{"formula": "KLaTi2O6", "sg": "P4/mmm", "xc": "MACE-MPA-0 (machine-learned potential)", "elastic stiffness c44 [GPa]": 94.07, "isotropic Poisson ratio (VRH)": 0.271, "longitudinal wave velocity of the polycrystalline aggregate [km/s]": 7.875, "speed of sound (shear waves, polycrystal) [km/s]": 4.415, "ΘD (elastic) [K]": 635.4}
{"formula": "Ta2Ni12Si7", "sg": "P-3", "xc": "MACE-MPA-0 (machine-learned potential)", "elastic stiffness c44 [GPa]": 101.6, "isotropic Poisson ratio (VRH)": 0.331, "longitudinal wave velocity of the polycrystalline aggregate [km/s]": 5.739, "speed of sound (shear waves, polycrystal) [km/s]": 2.883, "ΘD (elastic) [K]": 419.9}
{"formula": "ZrCd3", "sg": "Pm-3m", "xc": "r2SCAN", "elastic stiffness c44 [GPa]": 55.94, "isotropic Poisson ratio (VRH)": 0.328, "longitudinal wave velocity of the polycrystalline aggregate [km/s]": 3.942, "speed of sound (shear waves, polycrystal) [km/s]": 1.996, "ΘD (elastic) [K]": 240.8}
{"formula": "AgIn3As2Te2", "sg": "P-4m2", "xc": "PET-OMat-S (machine-learned potential)", "elastic stiffness c44 [GPa]": 24.19, "isotropic Poisson ratio (VRH)": 0.308, "longitudinal wave velocity of the polycrystalline aggregate [km/s]": 3.450, "speed of sound (shear waves, polycrystal) [km/s]": 1.816, "ΘD (elastic) [K]": 189.9}
{"formula": "GaAl4BP6", "sg": "P3m1", "xc": "GFN1-xTB (tight binding)", "elastic stiffness c44 [GPa]": 35.84, "isotropic Poisson ratio (VRH)": 0.288, "theoretical Vickers hardness (Hv, empirical model) [GPa]": 5.907, "longitudinal wave velocity of the polycrystalline aggregate [km/s]": 7.127, "speed of sound (shear waves, polycrystal) [km/s]": 3.891, "ΘD (elastic) [K]": 475.6}
{"formula": "Np2Rh2Zn", "sg": "P4/mbm", "xc": "PET-OMat-S (machine-learned potential)", "elastic stiffness c44 [GPa]": 28.33, "isotropic Poisson ratio (VRH)": 0.397, "longitudinal wave velocity of the polycrystalline aggregate [km/s]": 3.370, "speed of sound (shear waves, polycrystal) [km/s]": 1.395, "ΘD (elastic) [K]": 173.5}
{"formula": "KBaMo6Se6", "sg": "P-6", "xc": "PET-OMAD-S (machine-learned potential)", "elastic stiffness c44 [GPa]": 24.93, "isotropic Poisson ratio (VRH)": 0.229, "longitudinal wave velocity of the polycrystalline aggregate [km/s]": 3.544, "speed of sound (shear waves, polycrystal) [km/s]": 2.100, "ΘD (elastic) [K]": 247.1}
{"formula": "Hg2SSe", "sg": "P3m1", "xc": "Stillinger-Weber (force field)", "elastic stiffness c44 [GPa]": 19.19, "isotropic Poisson ratio (VRH)": 0.340, "longitudinal wave velocity of the polycrystalline aggregate [km/s]": 3.314, "speed of sound (shear waves, polycrystal) [km/s]": 1.631, "ΘD (elastic) [K]": 182.8}
{"formula": "Ni2CuAl4", "sg": "I4/mmm", "xc": "PET-OMat-S (machine-learned potential)", "elastic stiffness c44 [GPa]": 23.98, "isotropic Poisson ratio (VRH)": 0.373, "longitudinal wave velocity of the polycrystalline aggregate [km/s]": 5.364, "speed of sound (shear waves, polycrystal) [km/s]": 2.411, "ΘD (elastic) [K]": 339.1}
{"formula": "LaHgGa", "sg": "P63/mmc", "xc": "PET-OMat-S (machine-learned potential)", "elastic stiffness c44 [GPa]": 32.93, "isotropic Poisson ratio (VRH)": 0.272, "longitudinal wave velocity of the polycrystalline aggregate [km/s]": 3.278, "speed of sound (shear waves, polycrystal) [km/s]": 1.836, "ΘD (elastic) [K]": 206.2}
{"formula": "HgZnSeTe", "sg": "R3m", "xc": "PBEsol", "elastic stiffness c44 [GPa]": 16.46, "isotropic Poisson ratio (VRH)": 0.336, "longitudinal wave velocity of the polycrystalline aggregate [km/s]": 3.314, "speed of sound (shear waves, polycrystal) [km/s]": 1.648, "ΘD (elastic) [K]": 180.6}
{"formula": "Ta2Co2Al", "sg": "P4/mbm", "xc": "PET-OMat-S (machine-learned potential)", "elastic stiffness c44 [GPa]": 108.6, "isotropic Poisson ratio (VRH)": 0.319, "longitudinal wave velocity of the polycrystalline aggregate [km/s]": 5.045, "speed of sound (shear waves, polycrystal) [km/s]": 2.604, "ΘD (elastic) [K]": 355.6}